DFT results

NH adsorbed on the Mo (321) facet | rev-vdW-DF2 | Bader charge on the adsorbate (net) -0.95 e | ΔΦ (after minus before adsorption) at one adsorbate per 1.11 nm² -0.17 eV | highest adsorbate normal-mode frequency (harmonic approximation) 3354 cm^-1
SiCl2 adsorbed on Ru(0001), with a quarter layer of O in hcp hollows (2×2), coverage 0.99 per nm², intact | r²SCAN+rVV10 (remark: a bond of the surface opens) | Bader charge on the adsorbate (net, positive for electron loss) 0.89 e | work function shift upon adsorption 0.18 eV
star-C4 adsorbed on Ir(111), star-C4: three bare carbon atoms around a fourth | rev-vdW-DF2 | Bader charge on the adsorbate (net) -1.05 e | ΔΦ (after minus before adsorption) at one adsorbate per 1.03 nm² -0.04 eV | highest adsorbate normal-mode frequency (harmonic approximation) 898 cm^-1
adsorbed MoO2Cl2 on the hydroxylated (001) surface of monoclinic HfO2, with 7.6 bridging OH groups per nm², 0.95 intact molecules per nm² | r²SCAN+rVV10 | Bader charge on the adsorbate (net, positive for electron loss) -0.25 e | shift in the local vacuum level above the surface upon adsorption 0.58 eV
adsorbed TiF4 on hydroxylated alpha-Al2O3(0001), 15.3 bridging OH/nm², 0.73 intact molecules per nm² | r²SCAN+rVV10 | Bader charge on the adsorbate (net, positive for electron loss) -0.21 e | shift in the local vacuum level above the surface upon adsorption 1.13 eV
surface-bound Ti(CH3CH(CH3)O)(NH3) on TiN(100) with mixed nitrogen–titanium termination | rev-vdW-DF2 | Bader charge on the adsorbate (net) 0.37 e | ΔΦ (after minus before adsorption) at one adsorbate per 1.07 nm² -0.88 eV | highest adsorbate normal-mode frequency (harmonic approximation) 3358 cm^-1
CCC adsorbed on Rh(111) | rev-vdW-DF2 | Bader charge on the adsorbate (net) -0.75 e | ΔΦ (after minus before adsorption) at one adsorbate per 1.01 nm² 0.03 eV | highest adsorbate normal-mode frequency (harmonic approximation) 1392 cm^-1
CCC adspecies on the Si termination of NbSi2(10-12) | rev-vdW-DF2 (remark: the surface itself rearranges) | Bader charge on the adsorbate (net) -2.57 e | ΔΦ (after minus before adsorption) at one adsorbate per 1.53 nm² -0.10 eV | highest adsorbate normal-mode frequency (harmonic approximation) 1596 cm^-1